First-principles data

Formula, Space group, Case, Functional, a_iso(¹⁷O) [MHz], "Axial component of the ¹⁷O hyperfine tensor, (A∥ − A_iso)/2 [MHz]", ¹⁷O NQCC [MHz], Spin-up minus spin-down electron count in the atom's Voronoi cell [electrons]
alpha-aluminum(III) oxide, R3̄c, "Y–Y defect pair (Y_Al–Y_Al), charge -1, spin 1/2, about C1 symmetry, nucleus: O with 2 Al at 1.79 to 1.94 Å and 2 Y at 2.08 to 2.18 Å, 2.08 Å from the atom with the most spin", DD-PBE0 on HSE06 geometries, -0.65, -3.89, -4.47, 0.065